First-principles data

otherwise clean GaP(001)-2×4 with mixed dimers, reaction C2H5* → C2H5(g) (desorption of a radical) at a surface Ga atom, a neighbouring P bears nothing, 2.36 nm² cell; r2SCAN+rVV10; Ga–C bond length in the reactant state, before scission 1.98 Å